Q: What does r2SCAN+rVV10 give for tetragonal YSi₂ (103) on an Ag₃Sn (001) substrate?
A: The work of separation is 1.37 J/m², the shortest distance across is 2.44 Å and the contact potential is -0.05 eV.

Q: What does r2SCAN with HSE06 band edges give for the PtZn/6H-SiC (0001) interface (remark: this method failed its lab check)?
A: The electron barrier is 1.51 eV and the hole barrier is 1.39 eV.

Q: What does r2SCAN+rVV10 give for PrPt₂ (100) on a Ni₃Sn₄ (001) substrate?
A: The work of separation is 2.67 J/m², the shortest distance across is 2.58 Å and the contact potential is -0.17 eV.

Task: estimate the DFT-r2SCAN result for the PtGe₂/3C-SiC (110) interface.
Answer: interface energy 1.72 J/m²

Task: estimate the r2SCAN+rVV10 with HSE06 band edges result for hexagonal Co (10-10) on BiS₂ (10-1) (remark: this method failed a lab check: a barrier's change between two metals on one substrate).
Answer: hole barrier 0.89 eV

Task: estimate the r2SCAN+rVV10 result for hexagonal BN (0001) on a cubic TaN (100) substrate, which rearranged (remark: an idealized interface; this method failed its lab check).
Answer: inverse interface capacitance with frozen ions -5.8 m²/F and added equivalent oxide thickness with frozen ions -2.0 Å

Q: What does DFT-r2SCAN give for an a-Ge₀.₉La₀.₁O₁.₄₂N₀.₃₅/Si₃Ge gate stack (remark: a learned potential made the glass; this method failed its lab check)?
A: The insulator density is 4.255 g/cm³ and the insulator's optical permittivity is 3.203.

Q: What does r2SCAN+rVV10 with HSE06 band edges give for LiTaO₃ (11-20)/ZnSnO₃ (11-20)?
A: The valence offset (film less substrate) is -0.42 eV and the conduction offset (film less substrate) is 1.68 eV.

Q: What does r2SCAN+rVV10 with HSE06 band edges give for I-42d CuBSe2(110) on R-3m RbLuS2(10-14)?
A: The valence offset (film less substrate) is 0.29 eV and the conduction offset (film less substrate) is -0.60 eV.

Task: estimate the r2SCAN+rVV10 result for CuS₂ (110) on a WS₂ (0001) substrate.
Answer: shortest distance across 2.91 Å and interface dipole 0.17 eV

Task: estimate the r2SCAN+rVV10 result for ScAl₃ (100) on a FeGa₃ (001) substrate.
Answer: shortest distance across 2.59 Å and interface dipole -0.75 eV

Task: estimate the r2SCAN+rVV10 result for NbAu₂ (11-20) on a FeCo (110) substrate.
Answer: work of separation 4.26 J/m², shortest distance across 2.64 Å and contact potential 0.08 eV